First-principles data

According to r²SCAN, trigonal HfNi2P2 in #164 has a mean Bader charge (Hf) of 1.81 e, a mean Bader charge (Ni) of 0.11 e and a mean Bader charge (P) of -1.02 e.
At the r²SCAN level, Sc2WB6 in P6/mmm shows a mean Bader charge (Sc) of 1.55 e, a mean Bader charge (W) of 1.09 e and a mean Bader charge (B) of -0.70 e.
At the r2SCAN+U level, triplite-type Co2(PO4)F shows a mean Bader charge (Co) of 1.50 e, a mean Bader charge (P) of 3.89 e, a mean Bader charge (O) of -1.52 e and a mean Bader charge (F) of -0.79 e.
According to r²SCAN, monoclinic LiBiW2O8 in #13 has a mean Bader charge (Li) of 0.92 e, a mean Bader charge (Bi) of 2.14 e, a mean Bader charge (W) of 3.08 e and a mean Bader charge (O) of -1.15 e.